DFT results

1. O vacancy near the interface of SiO₂ on Si₀.₅Ge₀.₅(001) strained to Si, at a depth of 4.2 Å in amorphous SiO₂ from interface 1, 2-fold coordinated by Si: HISS (remark: one site in one model; shallow levels aren't counted) stable charge state q for E_F anywhere in the Si₀.₅Ge₀.₅ band gap 0.00 e